Computed values

With LDA, we obtain for an alpha-SnS(110) slab (7.6 Å slab) (remark: doubtful: it includes the strain energy of another functional's geometry) a γ_surf of 0.50 J/m^2.

Calculations on a (100) slab of NaAlSi (thickness of about 8 Å, with substitution of the outermost Al by Tl) with r²SCAN yield a work function of 3.67 eV.

With r²SCAN, we obtain for a Zn atom occupying a Cu lattice site (Zn_Cu) in cubic YCu₂Er [Fm3̄m, cubic] (1 out of 16) (remark: doubtful) a density of states N(E) averaged over approximately E_F ± 0.4 eV of 0.923 states/eV per atom and a M_tot per cell of 22.52 μ_B.

With PBE, we obtain for a tetragonal Si₂SnGe(110) slab [P4/mmm, tetragonal] (10.9 Å slab) a γ_surf of 0.28 J/m^2.